Task: estimate the GGA-PBEsol result for La2Ir3Pd4 (Fmmm).
Answer: N(E) within ~0.2 eV of E_F 0.828 states/eV per atom

Task: estimate the WC result for TiPdSi2 (P4/mmm) (+2% biaxial strain in the (001) plane, other dimensions held).
Answer: N(E) within ~0.2 eV of E_F 0.506 states/eV per atom and avg. Fermi velocity v_F 4.277 10⁵ m/s

Q: What does r2SCAN+D3(BJ) give for rock salt ZnS (Fm-3m) (under biaxial strain of -2.4% in the (001) plane, other dimensions fixed)?
A: The N(E) within ~0.2 eV of E_F is 0.083 states/eV per atom, the elastic strain energy is 15.73 meV per atom and the average in-plane stress (tensile positive) is -6.566 GPa.

Task: estimate the AM05 result for Cs2KVI6 (Fm-3m) (remark: doubtful: the average over energy may be far from the value at the Fermi level itself, and can even change the other way).
Answer: N(E) within ~0.2 eV of E_F 0.770 states/eV per atom

Task: estimate the HSE result for CoNi5 (P4/mmm).
Answer: N(E) within ~0.2 eV of E_F 0.438 states/eV per atom, spin polarization near E_F -54.46 % and maximum site-projected spin moment 2.143 μ_B

Q: What does MN15-L give for Fe3Pt2Pd5 (P4/mmm) (remark: doubtful)?
A: The N(E) within ~0.2 eV of E_F is 0.626 states/eV per atom.

Q: What does HSE12 give for Ta7Ru (I4/mmm)?
A: The N(E) within ~0.2 eV of E_F is 0.610 states/eV per atom.

Task: estimate the r²SCAN result for Al5N2P2As (I-4m2).
Answer: N(E) within ~0.2 eV of E_F 0.038 states/eV per atom

Task: estimate the r2SCAN+rVV10 result for CoRu2Sb (Fm-3m) (+3% isotropic strain within the (111) plane).
Answer: N(E) within ~0.2 eV of E_F 0.865 states/eV per atom, avg. Fermi velocity v_F 2.648 10⁵ m/s, spin polarization near E_F -21.74 %, maximum site-projected spin moment 2.023 μ_B, orbital moment m_orb of the most strongly magnetic element 0.101 μ_B and elastic strain energy 31.51 meV per atom

Task: estimate the GGA-PBEsol result for Re3Ru (Imm2) (-3.6% [001] uniaxial strain, lateral dimensions fixed).
Answer: N(E) within ~0.2 eV of E_F 0.716 states/eV per atom, avg. Fermi velocity v_F 5.171 10⁵ m/s, elastic strain energy 42.01 meV per atom and uniaxial stress (tension positive) -27.30 GPa

Q: What does r²SCAN give for W4Ni (I4/m)?
A: The N(E) within ~0.2 eV of E_F is 0.816 states/eV per atom.

Task: estimate the MS-PBEl result for La2Pd4Al3Si (P-4m2) (remark: doubtful).
Answer: N(E) within ~0.2 eV of E_F 0.618 states/eV per atom

Q: What does GGA-PBEsol give for BaCo2Si (P6_3/mmc)?
A: The N(E) within ~0.2 eV of E_F is 1.268 states/eV per atom, the spin polarization near E_F is -52.00 %, the maximum site-projected spin moment is 0.783 μ_B, the magnetocrystalline anisotropy per atom (positive favours an easy axis over an easy plane) is -0.040 meV per atom, the MAE per unit volume (positive for easy-axis anisotropy) is -0.333 MJ/m³ and the orbital moment m_orb of the most strongly magnetic element is 0.030 μ_B.

Q: What does WC give for Rh4Cu3Ag2 (Imm2)?
A: The N(E) within ~0.2 eV of E_F is 1.246 states/eV per atom.

Task: estimate the r²SCAN result for CrRh4CoAl2 (P4/mmm).
Answer: N(E) within ~0.2 eV of E_F 0.494 states/eV per atom, spin polarization near E_F 46.44 % and maximum site-projected spin moment 2.491 μ_B

Task: estimate the LDA result for CrB-type ScSi (Cmcm).
Answer: N(E) within ~0.2 eV of E_F 0.550 states/eV per atom and avg. Fermi velocity v_F 4.080 10⁵ m/s

Q: What does HSE give for RuS2 (P4_2/mnm)?
A: The N(E) within ~0.2 eV of E_F is 0.240 states/eV per atom.

Task: estimate the LDA result for BaAs3 (C2/m) (under uniaxial strain of +2% in the [001] direction).
Answer: N(E) within ~0.2 eV of E_F 0.134 states/eV per atom

Task: estimate the LDA result for L12 TiPd3.
Answer: N(E) within ~0.2 eV of E_F 0.555 states/eV per atom and avg. Fermi velocity v_F 2.117 10⁵ m/s

Task: estimate the revTPSS result for Nb5Mn4Rh (P4/mmm).
Answer: N(E) within ~0.2 eV of E_F 0.720 states/eV per atom

Task: estimate the PBEsol+D3(BJ) result for Au2SnSb (P4/mmm).
Answer: N(E) within ~0.2 eV of E_F 0.428 states/eV per atom and avg. Fermi velocity v_F 11.68 10⁵ m/s

Task: estimate the LDA result for PoCl2 (Fm-3m).
Answer: N(E) within ~0.2 eV of E_F 1.001 states/eV per atom, avg. Fermi velocity v_F 4.750 10⁵ m/s and E − E(P4/mmm) 141.3 meV per atom

Task: estimate the LDA result for GaB3N2Sb2 (Pm).
Answer: N(E) within ~0.2 eV of E_F 0.261 states/eV per atom

Q: What does rVV10 give for Ta2RhTe6 (C2/m)?
A: The N(E) within ~0.2 eV of E_F is 0.545 states/eV per atom.